Calculated properties

We ran Boltzmann equation in r2SCAN on Cu2 S1 Se2 Sn1 (space group Cc, monoclinic) (temperature: 300) and found that its mean width of the phonons, as a share of their frequency, in r2SCAN at 300 K is 3.7 % and its share of the lattice thermal conductivity that is tunnelling between modes in r2SCAN at 300 K is 2.44 %.
We ran Boltzmann equation in r2SCAN on barium metasilicate (space group P2₁2₁2₁, orthorhombic) and found that its mean width of the phonons, as a share of their frequency, in r2SCAN at 300 K is 8.9 %.
We ran Boltzmann equation in r2SCAN on Li3 O6 Sb1 Zn2 (space group C2/m, monoclinic) and found that its mean width of the phonons, as a share of their frequency, in r2SCAN at 300 K is 12.1 %.
When CsS3 (space group P-1) is calculated with Boltzmann equation in r2SCAN, the mean width of the phonons, as a share of their frequency, in r2SCAN at 300 K is 8.5 %.